Calculated properties

compound  system  method  remark  unit-cell edge length a [Å]  lattice constant c [Å]
Al<sub>0.67</sub>Sc<sub>0.33</sub>N, layered hexagonal, buckling suppressed by constraint, B dopant on 8.33% of cation sites  ε<sub>xx</sub> = ε<sub>yy</sub> = -3% referred to the wurtzite phase's (0001) plane, one SQS realization, Al<sub>28</sub>Sc<sub>16</sub>B<sub>4</sub>N<sub>48</sub>  r2SCAN  not checked against measurements  3.150  4.942